DFT results

Calculations on a pair of neutral Ge and Ag atoms in vacuum (ΔE = E$_{pair}$ − ΣE_atom, lowest electronic state identified) with scalar-relativistic PBE0 (remark: not checked against measurements) yield an interaction potential at an internuclear distance of 0.3 Å of 9302.3 eV, an interaction potential at an internuclear distance of 0.35 Å of 6216.3 eV, an interaction potential at an internuclear distance of 0.4 Å of 4353.9 eV, an interaction potential at an internuclear distance of 0.45 Å of 3132.6 eV, an interaction potential at an internuclear distance of 0.5 Å of 2228.3 eV and an interaction potential at an internuclear distance of 0.6 Å of 1192.5 eV.
With ωB97M-V//ωB97X-D3(BJ), we obtain for gaseous AlEt3 (name: triethylaluminium) an IE_v of 9.01 eV and an adiabatic ionization energy (AIE) of 8.20 eV.
With optB88-vdW//rev-vdW-DF2, we obtain for Mo(111) with adsorbed MoO$_2$F$_2$ (remark: the same calculation in rev-vdW-DF2 missed its lab check) an energy of adsorption (negative = exothermic) of -5.46 eV and a reaction energy to form it from solid molybdenum and gaseous HF, H$_2$O and H$_2$ of -6.24 eV.
With r2SCAN+rVV10, we obtain for Er-doped monoclinic Hf$_{0.5}$Zr$_{0.5}$O$_2$ (P21/c) with Er on 12.5% of cation sites and charge-compensating vacancies on 3.12% of O sites (fully relaxed Hf$_{14}$Zr$_{14}$Er$_4$O$_{62}$ supercell, one special quasi-random structure) an average Z*$_{Born}$(Er) of 3.89 e, an average Z*$_{Born}$(Hf) of 5.11 e, an average Z*$_{Born}$(Zr) of 5.18 e and an average Z*$_{Born}$(O) of -2.58 e.
Calculations on the gas-phase dissociative electron attachment e⁻ + YMe2(OH) → YMe(OH) + CH3⁻ with r2SCAN-D4//ωB97X-D3(BJ) (remark: not checked against measurements) yield a thermodynamic threshold energy at 0 K of 2.64 eV.
With rev-vdW-DF2, we obtain for an ordered monolayer of the thiol C10H5F17S (R-SH → RS* + ½ H2, R = 1H,1H,2H,2H-perfluorodecyl) on pristine (111) facet of Cu (3.04 molecules/nm², 1 per cell) (remark: without the metal adatoms that real thiolates bind) a tail gauche bond count of 0 per cell, an average number of bonds formed with the substrate of 2 per molecule and a bond length ⟨r(S_mol–Cu_surf)⟩ of 2.29 Å.
With r2SCAN+rVV10, we obtain for the reaction In* + 3 F* + 3 H(Me2amd)(g) → In vacancy + In(Me2amd)3(g) + 3 HF(g) (Me2amd = N,N'-dimethylacetamidinate) at a top In atom (originally bonded to 3 O and 3 F) on F-terminated bixbyite In$_2$O$_3$(111) (3.4 F nm⁻²) (simulation cell with a 1.78 nm² cross-section parallel to the surface) (remark: this method missed its lab check on which materials etch) an overall energy of reaction per atom etched of 6.04 eV.
Calculations on Li2PtGa [F-43m] with TASK (remark: not checked against measurements) yield a ballistic conductance per unit area across the (001) plane of 0.893 ×10¹⁵ S/m², a ballistic conductance per unit area across the (110) plane of 0.847 ×10¹⁵ S/m², a ballistic conductance per unit area across the (111) plane of 0.843 ×10¹⁵ S/m² and a mean ballistic G/A, averaged over all planes of 0.861 ×10¹⁵ S/m².
Calculations on monoclinic (P21/c) Hf0.5Zr0.5O2 with Al on 6.25% of the cation sites and compensating vacancies on 1.56% of the O sites (clamped to the polar phase's (111) plane at -2% biaxial strain, in its own lowest orientation, one quasi-random Hf15Zr15Al2O63 cell) with GGA-PBEsol (remark: not checked against measurements; the monoclinic phase is strongly distorted) yield a mean static k value at fixed strain of 21.9, a static relative permittivity perpendicular to the film, strain fixed, long axis ~55° and twofold axis ~55° from the normal, normal in its acute angle of 20.2, an ε$_∞$ (mean) of 5.01, a minimum principal value of the static relative permittivity tensor at fixed strain of 16.3, an intermediate principal component of the static permittivity tensor (clamped) of 21.4 and a largest eigenvalue of the static dielectric tensor at fixed strain of 28.2.
Calculations on gaseous CoEt(CO)3⁻ (doublet, rearranged, anion of: tricarbonyl(ethyl)cobalt) with ωB97X-D3(BJ) yield a Hirshfeld charge q(Co) of -0.11 e and a net Hirshfeld spin population at the Co site of 0.83.
With ωB97X-D3(BJ), we obtain for gaseous RhF2Cl⁻ (doublet, anion of: chlorodifluororhodium) (remark: a ground state's spin is unsure) a Hirshfeld charge q(Rh) of 0.27 e, a net charge on each F atom from Hirshfeld population analysis of -0.42 e, a Hirshfeld charge q(Cl) of -0.42 e, a net Hirshfeld spin population at the Rh site of 0.88, a Hirshfeld spin on each F of 0.06 and a net Hirshfeld spin population at the Cl site of -0.01.
Calculations on the reaction Ti(NH)I* + H* → Ti(NH)* + HI* on N/Ti-terminated TiN(100) with optB88-vdW//rev-vdW-DF2 (remark: this method puts whole depositions too far uphill) yield a surface reaction energy ΔE, each adsorbate in its own cell of 2.63 eV.
With GGA-PBEsol, we obtain for intermetallic LaZn$_2$Al$_2$ [I4/mmm] (r2SCAN lattice parameters and atomic positions) an average Fermi velocity of 7.50 ×10⁵ m/s.
With ωB97M-V//r2SCAN+rVV10, we obtain for the reaction O-H* + Ru(EtCp)2 → O-Ru(EtCp)* + EtCpH (Ru(EtCp)2 = bis(ethylcyclopentadienyl)ruthenium) at a full inhibitor layer of trimethoxy(propyl)silane (bound by Si(nPr)(OMe)3 + H* → SiC5H13O2* + CH4O; 2.5 per nm²), less one molecule per cell, on amorphous HfO2 with 6.7 OH per nm² (1.19 nm² cell) (remark: not checked against measurements; a surface atom is drawn up, over an unknown barrier; one patch of a glass that a learned potential made) a ΔE$_{rxn}$ (separated reactants → adsorbed products) of 1.91 eV.
Calculations on 5-atom Rh cluster on α-cristobalite SiO$_2$(101) with 4.9 F per 100 Å² (not reacted with the substrate) with GGA-PBEsol (remark: the same calculation in r2SCAN+rVV10 missed its lab check; rests on an intact structure that is metastable against reacting with the surface) yield an energy of the heaped or upright form less the flat-lying form of -1.86 eV.
With r2SCAN ΔSCF on r2SCAN+rVV10 geometries, we obtain for a Cl atom (bonded to Al; one of 3 alike) of intact adsorbed AlCl3 on Si(100)-(2×1) slab with one OH at the same end of every dimer in a row and one H at the opposite end (θ = 0.85 nm⁻²) (remark: not checked against measurements) a Cl 2p3/2 binding energy shift relative to Cl bonded to Al in gas-phase AlCl$_3$ of -2.94 eV, an initial-state part of BE(Cl 2p3/2) − BE(2p3/2 of Al-bonded Cl in AlCl$_3$ gas) of -1.34 eV and a core-hole screening part of the Cl 2p3/2 CLS relative to Cl bonded to Al in an isolated AlCl$_3$ molecule of -1.60 eV.
Calculations on GaN held in the flat h-BN-type structure with 50% cation substitution by scandium arranged as complete [0001] columns (Ga$_{24}$Sc$_{24}$N$_{48}$ supercell, zero stress) with DFT-LDA yield a lattice parameter a of 3.488 Å and a c-axis lattice parameter of 4.451 Å.
Calculations on gaseous BF3 (from the crystal with space group P-1, 8 formula units per primitive cell) with rev-vdW-DF2 yield a dipole moment of 0.00 D, a minimum harmonic wave number of 453 cm-1 and an average B–F bond length of 1.327 Å.
With r2SCAN+rVV10, we obtain for wurtzite Al$_{0.75}$Sc$_{0.25}$N with silicon substituted on 6.25% of cation sites and a compensating cation-vacancy concentration of 2.08% of cation sites ((0001) film, equibiaxial strain -2%, one SQS realization (Al$_{32}$Sc$_{12}$Si$_3$N$_{48}$), single polarization domain) (remark: not checked against measurements) a piezoelectric tensor element e33 of 1.69 C m⁻², a piezoelectric tensor element e31 of -0.68 C m⁻², a piezoelectric tensor element e15 of -0.44 C m⁻² and an effective piezoelectric stress coefficient e$_{31}$,f of a clamped film of -1.40 C m⁻².
With r2SCAN-D4/SMD//B3LYP-D4, we obtain for Si-Ge cleavage by aqueous HO$_2$⁻ (O-O bond preserved) in a Si(GeH$_3$)(OH)$_2$-GeH$_3$ cluster representing SiGe (associative pathway, 3 additional explicit waters, etchant concentration 1 mol/L) (remark: this method missed its lab check; the change with temperature is unreliable; ωB97M-V's barriers for Ge and SiGe are far above those from measured etch rates) a log10 of the per-bond transition state theory rate in s⁻¹ at 80 °C in 1 M etchant of 6.9.
With r2SCAN meta-GGA, we obtain for a free-standing 1.84 nm thick (111) film of cobalt disilicide [Fm$\bar{3}$m] (18 atomic planes, both sides ending in Si 0.77 Å above the adjacent Co plane as cut, ordered H overlayer adsorbed on the upper side at 8.2 atoms nm⁻², current in the [1$\bar{2}$1] direction at 300 K) (remark: not checked against measurements) a ballistic conductance per unit width at E − E$_F$ = -0.2 eV of 17.2 G₀/nm, a ballistic conductance per unit width at E − E$_F$ = -0.1 eV of 16.3 G₀/nm, a ballistic conductance per unit width at E − E$_F$ = +0.1 eV of 15.3 G₀/nm and a ballistic conductance per unit width at E − E$_F$ = +0.2 eV of 14.3 G₀/nm.
With rev-vdW-DF2, we obtain for gaseous Zr2(C8H13O3)2(OiPr)6 in the saturated vapor over solid Zr2(C8H13O3)2(OiPr)6 (C8H13O3 has SMILES CC([O-])=CC(=O)OC(C)(C)C) (molecular crystal, space group P-1, 2 formula units per primitive cell) (remark: this method missed its lab check on differences between like compounds; melting and decomposition are ignored; this method overstates metal-organics' vapor pressures, on average over tenfold; a very soft mode may overstate the entropy and pressure; this functional's sublimation energies depend on the pseudopotentials) a mole fraction at the temperature giving a vapor pressure of 1 Torr of 0.24.
With r2SCAN + T-matrix and Boltzmann transport, we obtain for Sc on C's site in 3C-SiC [F-43m] (charge +1, Sc relaxed off the site, like an interstitial beside a vacancy, no free-carrier scattering, 1e20 defects/cm³) (remark: this method missed its lab check on dopants that give free carriers; the defect's scattering is probably a little low) an avg. phonon-defect scattering rate (ΔIFC only, f = 2 THz) of 0.45 ns⁻¹, an avg. phonon-defect scattering rate (ΔIFC only, f = 3 THz) of 2.7 ns⁻¹, an avg. phonon-defect scattering rate (ΔIFC only, f = 4 THz) of 11 ns⁻¹, an avg. phonon-defect scattering rate (ΔIFC only, f = 6 THz) of 200 ns⁻¹, an avg. phonon-defect scattering rate (ΔIFC only, f = 8 THz) of 230 ns⁻¹ and an avg. phonon-defect scattering rate (ΔIFC only, f = 12 THz) of 200 ns⁻¹.
Calculations on an O atom (bonded to 2 In and 2 Zn; to 1 In and 2 Zn without the defect; 2.62 Å from the defect) at interstitial H (charge -1; as H on metal; nearest metals In at 1.8 Å, Zn at 2.3 Å, Zn at 2.6 Å, Zn at 2.7 Å and In at 3.2 Å) in amorphous InZnO_x (In/Zn = 1/1) with r2SCAN meta-GGA (remark: not checked against measurements; a learned potential made the glass; usually not the lowest form at this charge; without the cell's charged background, about 0.2 eV higher per unit of positive charge; with the core hole its sign may differ) yield an O 1s BE shift (initial state only) vs. mean O BE of the defect-free film of -0.11 eV and an O 1s BE shift (initial state only, same atom, defective minus pristine) of 0.25 eV.
With HSE06 hybrid DFT, we obtain for intermetallic Hf$_2$Rh [Fd$\bar{3}$m] (r2SCAN lattice parameters and atomic positions) a ballistic conductance per unit area across the (001) plane of 0.311 ×10¹⁵ S/m², a ballistic conductance per unit area across the (110) plane of 0.336 ×10¹⁵ S/m² and a ballistic conductance per unit area across the (111) plane of 0.344 ×10¹⁵ S/m².
Calculations on the reaction Ru(hfac)3* → Ru(hfac)3(g) at the added Ru atom (originally bonded to 3 Ru) on (0001) surface of ruthenium with one adatom (simulation cell with a 1.57 nm² cross-section parallel to the surface) with r2SCAN+rVV10 (remark: not checked against measurements; crowded by its periodic images; its electronic state is in doubt) yield an etch product desorption energy of 5.52 eV.
With r2SCAN+rVV10, we obtain for a freestanding (100)-oriented monoclinic ZrO$_2$ (P21/c) thin film with a thickness of 6 cation layers (1 substitutional (NH)_O per 28 Å² of each surface) (remark: the same calculation in HSE06 missed its lab check; sensitive to the arrangement of H; the k-mesh can miss a band edge) an ionization energy from the bulk VBM averaged over both surfaces of 6.34 eV.
Calculations on initially bare amorphous InGaZnO4, after adsorbing 12.0 HBr per nm² (1.16 nm² cell) with r2SCAN+rVV10 (remark: a rebuilt layer, which a real surface needn't reach; one patch of a glass that a learned potential made) yield an average Bader charge on added Br atoms coordinated to 1 Zn of -0.59 e and a mean length of the Br-Zn bonds formed by added Br with Zn coordination number 1 of 2.350 Å.
With scalar-relativistic r2SCAN, we obtain for a pair of neutral P and I atoms in vacuum (in the lowest electronic state located) an energy of the next electron configuration found above the lowest at 0.7 Å separation of 0.04 eV, an energy of the next electron configuration found above the lowest at 0.8 Å separation of 0.37 eV and an energy of the next electron configuration found above the lowest at 0.9 Å separation of 0.85 eV.
With r2SCAN+rVV10, we obtain for P21/c HfO$_2$ with 6.25% of the cations replaced by Ti (coherent with the (111) plane of the polar phase at 0% biaxial strain, in its own most stable orientation, one SQS supercell (Hf$_{30}$Ti$_2$O$_{64}$)) (remark: the monoclinic phase is strongly distorted) an average Bader charge of Ti of 2.36 e, an average Bader charge of Hf of 2.73 e and an average Bader charge of O of -1.35 e.
With RPBE ΔSCF on r2SCAN+rVV10 geometries, we obtain for a C atom (bonded to O and 2 C) of intact adsorbed acetone on bare Ir(111) (coverage 0.98 per nm²) (remark: not checked against measurements) a core-level C 1s binding-energy shift (relative to C bonded to O and 2 C in gaseous acetone, after adding the adsorbate-free surface's work function) of -2.36 eV.
With RPBE, we obtain for Ni on Co's site at the basal ⟨a⟩ edge dislocation in Co [P63/mmc] (Burgers vector 1/3⟨11-20⟩, line along ⟨1-100⟩, glide plane (0001), one defect per 8.7 Å of line) a nearest-neighbor distance of Ni at the dislocation core of 2.43 Å, a Löwdin charge on Ni at the dislocation core of 0.23 e, a Hirshfeld μ(Ni), core site of 0.69 Bohr magnetons, a separation between the most favourable binding site and the centre of the dislocation core of 5.5 Å and a percentage excess in Voronoi volume at its preferred site in the pristine core of -3.1 %.